Simulation summary

ZrAgCsS3 (P21/m, monoclinic) / r2SCAN+rVV10 / computed least direct gap 1.19 eV
MgNi2O4 (I41/a) / GW (G₀W₀@r2SCAN) / computed least direct gap 1.04 eV / computed band gap with spin-orbit coupling 0.71 eV / distance between the two spins' valence tops 0.70 eV / distance between the two spins' conduction bottoms 0.90 eV / quasiparticle weight at valence top 0.66 / quasiparticle weight at conduction bottom 0.65
CsHo2Ag3Te5 (Cmcm) / HSE06 hybrid DFT (remark: 4f levels left out) / computed least direct gap 1.77 eV / computed band gap with spin-orbit coupling 1.46 eV / computed least direct gap with spin-orbit coupling 1.58 eV
CaReO3 (Imm2) / r2SCAN meta-GGA / computed least direct gap 1.65 eV / computed band gap with spin-orbit coupling 1.58 eV
FeAgOSe (P4/nmm, tetragonal) / HSE06 hybrid DFT / computed least direct gap 1.35 eV
KCrO6I (P21/c, monoclinic) / HSE06 hybrid DFT / computed least direct gap 4.16 eV / computed band gap with spin-orbit coupling 4.13 eV / computed least direct gap with spin-orbit coupling 4.14 eV
MoULaO6 (P-31c, trigonal) / HSE06 hybrid DFT / computed least direct gap 1.65 eV
Lu(OH)2Br (P21/m) / HSE06 hybrid DFT / computed least direct gap 5.37 eV / computed band gap with spin-orbit coupling 5.20 eV / computed least direct gap with spin-orbit coupling 5.20 eV
GaScLa2O6 (P21/c, monoclinic) / HSE06 hybrid DFT / computed least direct gap 6.15 eV / computed band gap with spin-orbit coupling 6.15 eV
alamosite (lead metasilicate) / HSE06 hybrid DFT / computed least direct gap 4.26 eV / computed band gap with spin-orbit coupling 4.03 eV / computed least direct gap with spin-orbit coupling 4.06 eV
Ba2CdSbP (P21/m) / HSE06 hybrid DFT / computed least direct gap 1.09 eV / computed band gap with spin-orbit coupling 0.98 eV / computed least direct gap with spin-orbit coupling 1.06 eV
ZrS2 (zirconium disulfide) (R-3m, rhombohedral) / GW (G₀W₀@r2SCAN) / computed least direct gap 2.65 eV / quasiparticle weight at valence top 0.75 / quasiparticle weight at conduction bottom 0.76 / computed band gap with spin-orbit coupling 1.88 eV / computed least direct gap with spin-orbit coupling 2.63 eV; vs measured: ZrS2 (phase not stated): band gap = 1.68 eV (single crystal, 298 K, indirect, E perpendicular to c, optical transmission)
C14H10Br2CoN2S2 (P2/c, monoclinic) / HSE06 hybrid DFT / computed least direct gap 3.90 eV
TaCuLi2S4 (Pmn21, orthorhombic) / HSE06 hybrid DFT / computed least direct gap 2.75 eV / computed band gap with spin-orbit coupling 2.73 eV / computed least direct gap with spin-orbit coupling 2.73 eV
C6H12CuN6O10 (P-1, triclinic) / HSE06 hybrid DFT / computed least direct gap 4.09 eV
Ba3MnNb2O9 (barium manganese niobate) (P-3m1, trigonal) / HSE06 hybrid DFT / computed least direct gap 3.05 eV
α-samarium metaborate / HSE06 hybrid DFT (remark: 4f levels left out) / computed least direct gap 7.55 eV
La2SiO4Te (Pbcm) / HSE06 hybrid DFT / computed least direct gap 3.12 eV / computed band gap with spin-orbit coupling 3.04 eV / computed least direct gap with spin-orbit coupling 3.04 eV
Ag2TiV2S6 (C2/m) / HSE06 hybrid DFT / computed least direct gap 0.61 eV
HgAg2GeSe2S2 (Fmm2, orthorhombic) / HSE06 hybrid DFT / computed least direct gap 0.82 eV / computed band gap with spin-orbit coupling 0.79 eV / computed least direct gap with spin-orbit coupling 0.79 eV
TaCaK5P4 (Cc, monoclinic) / HSE06 hybrid DFT / computed least direct gap 2.16 eV / computed band gap with spin-orbit coupling 2.04 eV / computed least direct gap with spin-orbit coupling 2.15 eV
CrZnRb2S4 (Fddd, orthorhombic) / HSE06 hybrid DFT / computed least direct gap 2.37 eV
TlNaRb2Br4 (P2/m, monoclinic) / HSE06 hybrid DFT / computed least direct gap 4.49 eV / computed band gap with spin-orbit coupling 4.14 eV / computed least direct gap with spin-orbit coupling 4.28 eV
Pb2OICl (Cmme) / HSE06 hybrid DFT / computed least direct gap 3.21 eV / computed band gap with spin-orbit coupling 2.36 eV / computed least direct gap with spin-orbit coupling 2.82 eV